Simulation summary

Q: What does PBE0-D3(BJ)//ωB97X-D3(BJ) give for the gas-phase dissociation Pd(allyl)(OH) → Pd(allyl) + OH (remark: not checked against measurements)?
A: The dissociation energy at 0 K is 3.29 eV.

Task: estimate the B2GP-PLYP-D3(BJ)//ωB97X-D3(BJ) result for the reaction NbCl5(AsH3)(g) → NbCl4(AsH3)(g) + Cl(g) (remark: not checked against measurements).
Answer: dissociation energy at 0 K 3.07 eV